First-principles data

According to RPBE + a wind-force scattering model, the jump of one host Au atom into a neighboring Au vacancy in Au (space group Fm-3m) (2.92 Å jump with fractional vector 0, 0.5, 0.5) (remark: the same calculation in r2SCAN missed its lab check) has a K (= Z*_w·ρ, j ∥ jump direction, negative along the electron flow) of -79 μΩ·cm.
According to r2SCAN+rVV10, wurtzite-type GaN ((0001) film, ε_xx = ε_yy = -2%) (remark: not checked against measurements) has an a-axis lattice constant of 3.113 Å and a c lattice parameter of 5.225 Å.